DFT results

Si(001)-(2×1):H at an in-plane strain of −3.0%, reaction H* + H* → H2(g) (recombinative desorption) with one atom from each of two neighbouring top atoms that aren't dimerised (SiH-H and SiH-H), surface supercell of 2.22 nm²
functional: transition-state theory on HSE06-D3(BJ)//r2SCAN+rVV10
remark: r2SCAN+rVV10 missed its lab check on barriers; a lower path may exist
log10 of the rate constant in s⁻¹ at 400 °C: -5.6
log10 of the rate constant in s⁻¹ at 600 °C: -1.2
log10 of the rate constant in s⁻¹ at 800 °C: 1.6
log10 of the rate constant in s⁻¹ at 1000 °C: 3.5